chalcopyrite CuAlS2 in I-42d, In substituting for Cu, 1 in 8
functional: HSE06
calculated widest gap near the Fermi level: 1.435 eV
calculated gap between filled and empty levels: 1.435 eV
observed: undoped CuAlS2 (chalcopyrite, I-42d): band gap 3.5 eV (direct)

GdTaO4 in P2/c, K substituting for Gd, 1 in 4
functional: HSE06
calculated widest gap near the Fermi level: 3.275 eV
calculated gap between filled and empty levels: 0.000 eV
net spin moment of the cell: 19 μB
largest spin moment on one atom: 6.847 μB

Sn2Pt2SSe7 in P1, neutral S-on-Sn antisite, 36-atom cell
functional: evGW0@r2SCAN
calculated widest gap near the Fermi level: 1.203 eV
calculated gap between filled and empty levels: 1.203 eV

Fr2AsCl5 in No. 107, Te incorporated on the Cl sublattice (Te_Cl) (site 2 of 2), 1 in 20
functional: PBEsol
calculated widest gap near the Fermi level: 2.084 eV
calculated gap between filled and empty levels: 0.299 eV